Simulation summary

Calculations on TaNb$_{12}$Au$_3$ [Pmmm] with r2SCAN yield a bare intraband plasma frequency ħω_p of 2.40 eV, a smallest principal Drude plasma energy ħω_p of 2.22 eV, a lowest plasmon energy of 20.54 eV, a plasmonic figure of merit −ε′/ε″ at 633 nm of 0.28, a fraction of incident sunlight absorbed by an opaque specimen of 32 % and a daylight transmittance of a 10 nm film of 15 %.
Calculations on NaNdS$_2$ [R$\bar{3}$m] with r2SCAN shifted to the HSE06 gap yield a n(E ⊥ c) at 589 nm of 2.40 and a refractive index at 589 nm for light polarized along c of 2.25.
Calculations on Ca$_3$TeS$_2$ [Immm] with r2SCAN+rVV10 yield a calculated direct band gap with SOC of 2.26 eV.
With r2SCAN, we obtain for Na$_3$U$_3$NpN$_8$ [R$\bar{3}$m] a magnetic moment per atom of 0.0 Bohr magnetons per atom.
With r2SCAN, we obtain for TiNb$_2$Ge$_2$ [P4/mbm] a K$_0$ of 176 GPa.
With r2SCAN, we obtain for UNi$_2$Ge$_2$ [I4/mmm] an absolute value of the nuclear quadrupole coupling constant of germanium of 39.2 MHz and a highest ν$_{NQR}$(Ge) of 6.53 MHz.
Calculations on Cs$_2$GdYO$_4$ [P$\bar{3}$m1] with r2SCAN yield an average QTAIM atomic volume of Cs of 28.7 Å³, an average QTAIM atomic volume of Gd of 15.1 Å³, an average QTAIM atomic volume of Y of 13.2 Å³ and an average QTAIM atomic volume of O of 16.1 Å³.
Calculations on SrMg$_4$Ga$_2$ [Cmmm] with r2SCAN yield a plasma energy ħω_p of 5.47 eV, a v$_F$,rms of 8.36 ×10⁵ m/s, a λ × ρ$_0$ of 14.3 ×10⁻¹⁶ Ω m², a lowest free-carrier plasma energy of 5.02 eV, a largest principal plasma frequency of 5.99 eV and a resistivity × MFP along the best axis of 12.5 ×10⁻¹⁶ Ω m².
With r2SCAN, we obtain for YRuIn$_4$ [Pmma] a resistivity–mean free path product along the worst axis of 31.7 ×10⁻¹⁶ Ω m².
With r2SCAN, we obtain for HfCrGa5 [P4/mmm, no. 123] a hafnium 5d occupation number per atom of 3.3, a normalized first moment of the occupied Hf 5d projected density of states about E$_F$ of -3.11 eV, a chromium 3d occupation number per atom of 5.3, a normalized first moment of the occupied Cr 3d projected density of states about E$_F$ of -2.09 eV, a gallium 4s occupation number per atom of 1.0 and a normalized first moment of the occupied Ga 4s projected density of states about E$_F$ of -6.82 eV.
With r2SCAN+rVV10, we obtain for FeNb$_3$Se$_8$S$_2$ [Pm] a NN Nb–S separation of 2.33 Å, a first-neighbor distance r(Se–Se) of 2.36 Å, a NN Fe–S separation of 2.37 Å, a NN Fe–Se separation of 2.60 Å and a NN Nb–Se separation of 2.63 Å.
Calculations on Mg$_4$Pt$_2$AlGe [P$\bar{6}$m2] with r2SCAN (remark: metallic, and in good metals electrons carry most of the heat) yield a ratio of bulk modulus to shear modulus of 1.61, a longitudinal wave speed c$_L$ of 5.12 km s⁻¹, a speed of sound (transverse waves) of 2.99 km s⁻¹, an average sound speed v$_{avg}$ of 3.31 km s⁻¹, a T$_D$ of 379 K and a κ$_{min}$ of 0.91 W/(m K).
With r2SCAN, we obtain for Mn3Pt12Au [P4/mmm] a size of the spin moment per manganese atom with spin-orbit interaction included of 4.05 μB.
Calculations on Zr$_3$Fe$_2$In$_3$ [P$\bar{6}$2m] with r2SCAN yield a bare intraband plasma frequency ħω_p of 3.04 eV, a smallest principal Drude plasma energy ħω_p of 2.21 eV, a lowest plasmon energy of 14.45 eV, a fraction of incident sunlight absorbed by an opaque specimen of 44 %, a daylight transmittance of a 10 nm film of 23 % and a width of the photon-energy range with hyperbolic dispersion of 0.00 eV.
Calculations on MnB$_2$ (manganese diboride) [Immm] with r2SCAN yield a manganese 3d occupation number per atom of 5.9, a normalized first moment of the occupied Mn 3d projected density of states about E$_F$ of -2.66 eV, a boron 2p occupation number per atom of 2.5 and a normalized first moment of the occupied B 2p projected density of states about E$_F$ of -5.80 eV.
Calculations on Sc2HfS5 [Cmcm] with r2SCAN yield a K$_0$ of 66 GPa.
Calculations on V$_3$Se$_4$S$_2$ [P$\bar{6}$m2] with r2SCAN+rVV10 yield an orbital-resolved DOS at E$_F$ for V 3d (eV⁻¹ per V atom) of 0.16, an orbital-resolved DOS at E$_F$ for Se 4p (eV⁻¹ per Se atom) of 0.019 and an orbital-resolved DOS at E$_F$ for S 3p (eV⁻¹ per S atom) of 0.033.
Calculations on Nb$_2$Te$_2$S [P2$_1$/m] with r2SCAN yield an imaginary part of the interband dielectric function at 3 eV of 14 and an imaginary part of the interband dielectric function at 5 eV of 11.
With r2SCAN, we obtain for Pd$_8$Sn$_2$P [C2/m] a Fermi-level DOS including spin-orbit effects of 0.33 per eV per atom.
With r2SCAN+rVV10, we obtain for FrKTe$_5$ [Cm] a mean Bader charge on francium atoms of 0.75 e, a mean Bader charge on potassium atoms of 0.83 e and a mean Bader charge on tellurium atoms of -0.32 e.
Calculations on BaZn$_3$ [Pmmn] with r2SCAN yield a K$_0$ of 40 GPa.
Calculations on CsTlHfBr$_6$ [P$\bar{3}$1c] with r2SCAN+rVV10 yield a V/N of 40 Å³/atom.
With r2SCAN, we obtain for Na$_4$Er$_3$BiS$_8$ [R$\bar{3}$m] an E_above_hull of 2 meV per atom, a density of 4.87 g cm⁻³ and a spin-orbit-corrected formation energy per atom of -1.808 eV per atom.
With r2SCAN+rVV10, we obtain for CsUH2Cl8 [P-1] a magnetic moment per atom of 0.1 Bohr magnetons per atom.
With r2SCAN, we obtain for ZrCoGe$_2$ [P4/nmm] a plasma energy ħω_p of 3.92 eV, a v$_F$,rms of 4.70 ×10⁵ m/s, a λ × ρ$_0$ of 16.1 ×10⁻¹⁶ Ω m², a lowest free-carrier plasma energy of 3.04 eV, a largest principal plasma frequency of 4.30 eV and a resistivity × MFP along the best axis of 13.7 ×10⁻¹⁶ Ω m².
Calculations on LiZr$_3$Se$_6$ [P$\bar{3}$m1] with r2SCAN+rVV10 yield a perceptual lightness L* of 70, an a* value of -6, a CIELAB b* of 11 and a chroma (C*$_{ab}$) of 12.
With HSE06, we obtain for NiTiO$_3$ (nickel titanate) [P1] a calculated E$_{gap}$ of 3.6 eV.
Calculations on Y$_2$Ni$_3$GaGe$_4$ [P$\bar{4}$m2] with r2SCAN yield a V$_{zz}$ at the Y nucleus of 4.27 ×10²¹ V/m², an asymmetry parameter η of the Y EFG tensor of 0.29, a V$_{zz}$ at the Ga nucleus of -2.86 ×10²¹ V/m², an asymmetry parameter η of the Ga EFG tensor of 0.00, an absolute value of the nuclear quadrupole coupling constant of gallium of 11.8 MHz and a highest ν$_{NQR}$(Ga) of 5.91 MHz.
With r2SCAN+U, we obtain for TaV$_2$MoO$_6$ [R3] a V$_{zz}$ at the Ta nucleus of -3.86 ×10²¹ V/m², an asymmetry parameter η of the Ta EFG tensor of 0.00, an absolute value of the nuclear quadrupole coupling constant of tantalum of 296 MHz, a highest ν$_{NQR}$(Ta) of 63.5 MHz, a V$_{zz}$ at the Mo nucleus of -1.61 ×10²¹ V/m² and an asymmetry parameter η of the Mo EFG tensor of 0.00.
With r2SCAN+rVV10, we obtain for La$_3$AgSiTe$_7$ [P6$_3$] an E_above_hull of 0.0 meV per atom, an atomization energy per atom of 4.44 eV per atom, a density of 6.34 g cm⁻³ and a spin-orbit-corrected formation energy per atom of -1.248 eV per atom.
With r2SCAN, we obtain for Na2ScReO6 [R-3] a ΔE$_f$ of -2.4 eV per atom.
With r2SCAN, we obtain for KAl(SO$_4$)$_2$ (potassium aluminum sulfate) [C2/m] a valence-band separation E$_{v1}$ − E$_{v2}$ of 0.17 eV.